Formula & Functional & Remark & Closest Fe-Cl separation between the central atom and its ligands [Å] & Longest iron-chlorine distance from centre to ligand [Å] & IAO charge on the central Fe [e] & Bader partial charge on the Fe centre [e] & Interatomic distance between the two central atoms [Å] \\
\hline
gaseous [FeCl3]2 & PBE0-D3(BJ) & a ground state's spin is unsure & 2.122 & 2.318 & 1.49 & 1.57 & 3.178 \\